rev-vdW-DF2 run on (101) surface of α-cristobalite SiO2 with 4.9 Q³ silanols/nm², band of the antisymmetric Si-O stretch of O bonded to two Si (one mode per cell) at the reacting site after the step O-SiMe3* + SiH2(NEt2)2 → O-SiH2(NEt2)* + SiMe3(NEt2) (earlier: SiMe3(NMe2) binds at O-H and loses NMe2 as HNMe2), A_cell = 1.6 nm² (remark: such values missed their lab check in r2SCAN+rVV10; the product may have lower forms) finished: harmonic vibrational wavenumber ν̃ = 1111 cm⁻¹
PBEsol run on α-germanium, Si(Ge)-F(i) complex, at the measured lattice, charge +1, C1 symmetry, local vibrational mode: the 3rd highest of 4, an asymmetric Ge-Si-Ge stretch finished: harmonic frequency calculated in the 64-atom host supercell with one k-point = 394 cm⁻¹
r2SCAN+rVV10 run on silicon (100)-(2×1) surface with one NH2 group and one hydrogen atom per dimer and the groups lined up on one side of the row, band of the antisymmetric C-H stretch of CH3 bonded to N (the lower in wavenumber of 2 such; 3 modes per cell) at the reacting site after the step N-H* + Hf(NEtMe)4 → N-Hf(NEtMe)3* + HNEtMe, A_cell = 1.2 nm² (remark: the product may have lower forms) finished: intensity-weighted band center in the harmonic approximation = 2968 cm⁻¹, ν_anh (Morse estimate) = 2835 cm⁻¹, harmonic band position after H → D exchange = 2196 cm⁻¹
PBEsol run on AlN(10-10), with one NH2 on each top Al and one H on each top N, band of the N-H stretch of weakly hydrogen-bonded NH bonded to three Al (one mode per cell) at the reacting site before the step N-H* + N-Hf(NH2)3* → (N)2Hf(NH2)2* + NH3 (earlier: HfCl4 binds at N-H and loses Cl as HCl, then NH3 replaces the grafted group's Cl with NH2, releasing HCl (three times)), 0.9 nm² cell (remark: another conformer than in r2SCAN+rVV10) finished: harmonic vibrational wavenumber ν̃ = 3268 cm⁻¹
r2SCAN+rVV10 run on bare (110)-oriented Mo, gain peak (mostly the bend of CH bonded to two C and two Mo) in the infrared difference spectrum (after less before, reacting groups only, field normal to the surface, 20 cm-1 line width) of the step C5H5* → C5H4* + H* (earlier: Cp is adsorbed alone), A_cell = 1.1 nm² (remark: such values missed their lab check in r2SCAN+rVV10; the product may have lower forms) finished: harmonic vibrational wavenumber ν̃ = 1007 cm⁻¹
HSE06 at r2SCAN's lattice run on 4H-silicon carbide, Si(C)-Ti(Si) complex, 4H polytype, charge +3, Cs symmetry, local vibrational mode: the highest of 6, in a phonon gap (remark: its lab check passed, but had no case like this; the ground state's spin is unsure) finished: ω_harm = 725 cm⁻¹
RPBE at r2SCAN's lattice run on wurtzite gallium(III) nitride in P6_3mc, In(Ga)-Be(i) complex, charge +2, Cs symmetry, local vibrational mode: the 3rd highest of 5, in a phonon gap (remark: its lab check passed, but had no case like this) finished: ω_harm = 480 cm⁻¹
RPBE at r2SCAN's lattice run on bixbyite yttrium(III) oxide, Hf(Y)-Si(Y) complex, charge 0, C1 symmetry, local vibrational mode: the 2nd highest of 3, mainly a stretch of O-Si (remark: its lab check passed, but had no case like this) finished: ω_harm = 733 cm⁻¹
HSE06 at r2SCAN's lattice run on ordered Hf0.5Zr0.5O2 in Pc, Mg(Hf)-Si(Hf) complex, polar orthorhombic phase, Hf and Zr in alternate (001) planes, charge -2, C1 symmetry, local vibrational mode: the 3rd highest of 3, mostly of atoms other than the defect's Si (remark: its lab check passed, but had no case like this) finished: ω_harm = 854 cm⁻¹
r2SCAN+rVV10 run on bare W(110), band of the symmetric C-H stretch of CH2 bonded to C and Ru (2 modes per cell) at the reacting site after the step Ru(dmbd)(CO)3 → Ru(dmbd)(CO)2* + CO* (dmbd = 2,3-dimethylbutadiene), 1.1 nm² cell (remark: such values missed their lab check in r2SCAN+rVV10; the product may have lower forms) finished: intensity-weighted band center in the harmonic approximation = 3118 cm⁻¹, ν_anh (Morse estimate) = 2992 cm⁻¹, harmonic band position after H → D exchange = 2266 cm⁻¹
PBEsol run on bare α-Al2O3(0001), band of the Al-O stretch of O bonded to three Al and Hf (mixed with the antisymmetric Al-O stretch of O bonded to three Al and Hf; Hf-O stretch of O bonded to three Al and Hf; one mode per cell) at the reacting site after the step HfCl4 → HfCl3* + Cl*, 1.4 nm² cell (remark: such values missed their lab check in r2SCAN+rVV10; other bonds also changed, which the equation doesn't show; the product may have lower forms) finished: harmonic vibrational wavenumber ν̃ = 743 cm⁻¹
HSE06 at r2SCAN's lattice run on zinc-blende ZnSe in F-43m, vacancy of Se next to interstitial H, charge -1, C2v symmetry, local vibrational mode: the 3rd highest of 3, a bend or wag of H across its bonds to Zn and Zn (remark: the cell may be too small) finished: harmonic frequency calculated in the 64-atom host supercell with one k-point = 543 cm⁻¹
PBEsol run on otherwise clean Si0.25Ge0.75(001)-2×1, band of the Si-Cl stretch of Cl bonded to Si (one mode per cell) at the reacting site before the step Cl* + H* → HCl(g) (at neighbouring atoms of two dimers in one row (Si-Cl and Si-H)), A_cell = 2.5 nm² finished: harmonic vibrational wavenumber ν̃ = 490 cm⁻¹
r2SCAN+rVV10 run on bare (111)-oriented Rh, loss peak (mostly the O-C stretch of CH3 bonded to O) in the infrared difference spectrum (after less before, reacting groups only, field normal to the surface, 20 cm-1 line width) of the step OMe* → O* + CH3* (earlier: OMe is adsorbed alone), A_cell = 1.0 nm² (remark: such values missed their lab check in r2SCAN+rVV10; the product may have lower forms) finished: harmonic vibrational wavenumber ν̃ = 1010 cm⁻¹
PBEsol run on hydroxylated hexagonal La2O3(0001), with 10.0 OH per nm², band of the antisymmetric La-O stretch of O bonded to three La and Si (mixed with the skeletal bend at Si bonded to three C and O; skeletal bend at La bonded to six O; one mode per cell) at the reacting site after the step O-H* + SiMe3(NMe2) → O-SiMe3* + HNMe2, 1.2 nm² cell (remark: such values missed their lab check in r2SCAN+rVV10; one of several forms of this termination; the product may have lower forms; less sure, as it couples to atoms that were held) finished: harmonic vibrational wavenumber ν̃ = 303 cm⁻¹
rev-vdW-DF2 run on amorphous InGaZnO4 with 6.9 OH per nm², band of the O-H stretch of OH bonded to two Zn (one mode per cell) at the reacting site before the step O-H* + MoO2Cl2 → O-MoO2Cl* + HCl, 1.2 nm² cell (remark: such values missed their lab check in r2SCAN+rVV10; one small patch, and a learned potential made the glass) finished: harmonic vibrational wavenumber ν̃ = 3507 cm⁻¹
PBEsol at r2SCAN's lattice run on hafnon (hafnium orthosilicate), P(Si)-Si(Hf) complex, charge +1, Cs symmetry, local vibrational mode: the highest of 2 (remark: its lab check passed, but had no case like this; the structure may be metastable in r2SCAN; may lie within the host's longitudinal optical band) finished: ω_harm = 1144 cm⁻¹
rev-vdW-DF2 run on bare (111)-oriented Al, band of the rock of CH3 bonded to Si (the 3rd highest in wavenumber of 3 such; one mode per cell) at the reacting site before the step SiMe3* → SiMe2* + Me* (earlier: SiMe3(NMe2) dissociates at its bond to NMe2), A_cell = 1.1 nm² (remark: such values missed their lab check in r2SCAN+rVV10) finished: harmonic vibrational wavenumber ν̃ = 657 cm⁻¹
r2SCAN+rVV10 run on bare (0001)-oriented Ru, band of the symmetric N-H stretch of NH2 bonded to two Ru (2 modes per cell) at the reacting site after the step N2H4 → NH2* + NH2* (N2H4 dissociates at its N-N bond), A_cell = 1.0 nm² (remark: such values missed their lab check in r2SCAN+rVV10; the product may have lower forms) finished: intensity-weighted band center in the harmonic approximation = 3405 cm⁻¹, ν_anh (Morse estimate) = 3235 cm⁻¹, harmonic band position after H → D exchange = 2459 cm⁻¹
rev-vdW-DF2 run on bare (111)-oriented Ir, band of the C-C stretch of CH3 bonded to C (mixed with the antisymmetric deformation of CH3 bonded to C; one mode per cell) at the reacting site after the step Pt(MeCp)Me3 → Pt(MeCp)Me2* + Me*, A_cell = 1.0 nm² (remark: such values missed their lab check in r2SCAN+rVV10; other bonds also changed, which the equation doesn't show; the product may have lower forms) finished: harmonic vibrational wavenumber ν̃ = 1435 cm⁻¹
r2SCAN+rVV10 run on a-Si3N4 surface (4.3 NH2 nm⁻², 4.3 NH nm⁻²), band of the Si-N stretch of NH2 bonded to Si (mixed with the motion of the slab's own bonds; the higher in wavenumber of 2 such; 2 modes per cell) at the reacting site after the step N-H* + SiMe3(NMe2) → N-SiMe3* + HNMe2, A_cell = 1.2 nm² (remark: such values missed their lab check in r2SCAN+rVV10; one small patch, and a learned potential made the glass; the product may have lower forms) finished: intensity-weighted band center in the harmonic approximation = 859 cm⁻¹, harmonic band position after H → D exchange = 818 cm⁻¹
rev-vdW-DF2 run on hydroxylated monoclinic ZrO2(001), with 7.5 bridging OH per nm², band of the O-H stretch of OH bonded to two Zr (one mode per cell) at the reacting site after the step O-H* + MoO2Cl2 → O-MoO2Cl* + HCl, 1.1 nm² cell (remark: such values missed their lab check in r2SCAN+rVV10; the product may have lower forms) finished: harmonic vibrational wavenumber ν̃ = 3703 cm⁻¹
rev-vdW-DF2 run on bare (111)-oriented Cu, band of the skeletal bend at N bonded to two C and two Cu (mixed with the antisymmetric Cu-N stretch of N bonded to two C and two Cu; the lower in wavenumber of 2 such; one mode per cell) at the reacting site after the step SiMe3(NMe2) → SiMe3* + NMe2*, A_cell = 0.9 nm² (remark: such values missed their lab check in r2SCAN+rVV10; the product may have lower forms) finished: harmonic vibrational wavenumber ν̃ = 360 cm⁻¹
r2SCAN run on zinc-blende SiGe in F-43m, C on Si's site next to interstitial H, an ordered alloy, charge 0, C3v symmetry, local vibrational mode: the 4th highest of 4 finished: ω_harm = 486 cm⁻¹, wavenumber ν̃ in the harmonic approximation for ²H on the defect's H site = 471 cm⁻¹, ω_harm (¹²C → ¹³C at the defect's C) = 471 cm⁻¹